First-principles data

compound & symmetry & case & theory & result \\
\hline
C2H9N4O4As & Cc & on the lattice of C2H9N4O4P & RS-DDH & calculated minimum vertical band gap 8.298 eV \\
Ba2AgAl & R3m & - & MACE-MPA-0 (machine-learned potential) & wavenumber of the lowest-lying optical phonon at the Brillouin zone centre (negative if imaginary) 56.90 cm-1 \\
ZnMg2CdS4 & No. 156 & P3m1 order with 10% unlike pairs & DFT-HSE06 & enthalpy of formation -1.2 eV/atom \\
BaSr3SeTe3 & Amm2 & +2% biaxial strain in the (010) plane, other dimensions held & DFT-r2SCAN & hole effective mass (harmonic mean over directions) 0.456 m_0; elastic strain energy 8.107 meV atom⁻¹; average in-plane stress (tensile positive) 1.675 GPa \\